HBr adsorbate on a clean bixbyite Y2O3(111) slab, coverage 0.52 per nm², reacted: split into Br (on Y) and H (on O), 1 Br-H bond opened; r2SCAN+rVV10 (remark: not checked against measurements; other products may be lower); reactive adsorption energy from the gas (negative if exothermic) -3.66 eV
H2S on clean Ni(100), coverage 1.04 per nm², reacted: split into S (on Ni) and 2 × H (on Ni), 2 S-H bonds opened; rev-vdW-DF2 (remark: the same calculation in r2SCAN+rVV10 missed its lab check; other products may be lower); reactive adsorption energy from the gas (negative if exothermic) -3.83 eV